BEEF-vdW run on MnPtO₄ [C2/m] finished: enthalpy of formation = -1.04 eV per atom
DFT (r2SCAN) run on MnRu₄Sn₃ [I4/mmm] finished: enthalpy of formation = -0.14 eV per atom
hybrid DFT (HSE06) run on Ti₄FeAl₅ [P4/mmm] (remark: doubtful: it includes the strain energy of another functional's geometry) finished: enthalpy of formation = -0.33 eV per atom
SCAN+rVV10 run on VNi₇ [Fm3̄m] (remark: doubtful: it includes the strain energy of another functional's geometry) finished: enthalpy of formation = -0.05 eV per atom
hybrid DFT (HSE06) run on RhZn₁₃ [C2/m] finished: enthalpy of formation = -0.17 eV per atom
PET-OMAD-S (machine-learned potential) run on ordered Hg₀.₄Zn₀.₆S [R3m] finished: enthalpy of formation = -0.54 eV per atom
DFT (LDA) run on Sr₂V₂O₅ [Pmmm] (remark: doubtful: it includes the strain energy of another functional's geometry) finished: enthalpy of formation = -3.07 eV per atom
DFT (PBEsol) run on V₄FeAl₂O [P3̄m1] finished: enthalpy of formation = -0.59 eV per atom
TM run on BaAu₂AlSn [P4/nmm] finished: enthalpy of formation = -0.56 eV per atom
MACE-MPA-0 (machine-learned potential) run on W₂Ni₂AgAu [Imma] finished: enthalpy of formation = 0.07 eV per atom
TPSS run on GeIn₄STe₆ [P3̄m1] (remark: doubtful: it includes the strain energy of another functional's geometry) finished: enthalpy of formation = -0.23 eV per atom
hybrid DFT (HSE06) run on ZrGe [P63/mmc] (remark: doubtful: it includes the strain energy of another functional's geometry) finished: enthalpy of formation = -0.67 eV per atom